First-principles data

## CoPW (space group No. 62), uniaxial [010] strain of +1%
r2SCAN results
calculated electronic band gap: 0.00 eV

## NbZn (space group No. 123)
PBEsol results
c13: 128.8 GPa
c33: 209.9 GPa
c44: 131.4 GPa
Drude plasma energy ħω_p averaged over directions: 5.877 eV
ωp (basal plane): 6.737 eV
c-axis Drude plasma frequency: 3.586 eV

## GeC7 (space group P-43m)
GW (G0W0@PBEsol) results
calculated minimum direct band gap: 3.564 eV

## HfNb2Mo3N6 (space group P3m1)
PET-MAD-S 1.6 (machine-learned potential) results
lowest optical-branch frequency at the BZ center (negative for an imaginary mode): 85.42 1/cm

## wurtzite AlP (space group P63mc)
WC results
speed of sound (shear waves, polycrystal): 4.336 km s⁻¹
Debye temperature derived from elastic moduli: 525.8 K
experimental value: AlP (F-43m): Debye temperature = 687 K (300 K)

## Y3Sc4N7 (space group C2/m), C2/m order with 43% unlike pairs
PBE results
energy relative to the C2/m ordering with 48% unlike pairs: -0.848 meV/atom

## Al2GaIn2Sb5 (space group No. 8), ε_biax = -4.5% in the (001) plane
PBEsol results
calculated minimum direct band gap: 0.469 eV

## S4SbV (space group No. 156)
PBE+D3(BJ) results
average DOS within approximately ±0.2 eV of the Fermi level: 0.518 states/eV per atom
spin polarization around the Fermi energy: 44.02 %
largest on-site spin moment: 1.159 Bohr magnetons

## MgO4Pb3 (space group No. 107)
LDA results
hole effective mass (harmonic mean over directions): 2.071 mₑ

## PtS2Se2V (space group No. 164)
LDA (VWN) results
average DOS within approximately ±0.2 eV of the Fermi level: 0.490 states/eV per atom
spin polarization around the Fermi energy: 72.90 %
largest on-site spin moment: 1.220 Bohr magnetons

## lithium aluminide (space group No. 227), with the lattice vectors of LiGa
PBEsol results
lowest optical-branch frequency at the BZ center (negative for an imaginary mode): 305.6 1/cm

## In4SSeTe2, two-dimensional (2D) nanosheet
HSE06 results
remark: doubtful: differences from other cells or methods may come from unequal k-meshes, smearings or other settings
ionisation energy: 6.13 eV

## ringwoodite (magnesium orthosilicate)
PBE+D3(BJ) results
lowest optical-branch frequency at the BZ center (negative for an imaginary mode): 209.1 1/cm

## CdO2Sn (space group No. 129)
PET-OMat-S+D3(BJ) (machine-learned potential) results
volume: 16.0 Å3/atom

## Gd4NiAs (space group P4/mcc)
PBE+U results
largest on-site spin moment: 7.100 Bohr magnetons

## delta′-niobium nitride
AM05 results
average DOS within approximately ±0.2 eV of the Fermi level: 0.202 states/eV per atom
average Fermi velocity: 4.748 10⁵ m/s